{"formula": "gas-phase ion-pair formation e⁻ + HfMe4 → HfMe3⁺ + CH3⁻ + e⁻", "xc": "ωB97M-V//ωB97X-D3(BJ)", "remark": "not checked against measurements", "thermodynamic energy threshold E_thr at 0 K [eV]": 9.71}